Crystal, Method, Remark, Ea from the adsorbed reactant [eV]
Mo(NH)I2(ad) → Mo(HI)NI(ad) step on the Mo/N termination of β-Mo2N(001), RPBE//rev-vdW-DF2, "the program warned about an electronic state; only an estimate, as no saddle converged; a reactant or product has no intact minimum", 2.53
step cyclo[C(CH)CCHCHCH]_ads → CHCCHCHCHC_ads on the IrSi(011) slab terminated by Si (bulk cell axes b < a < c), optB88-vdW//rev-vdW-DF2, the same calculation in rev-vdW-DF2 missed its lab check; a much lower path may exist, 1.67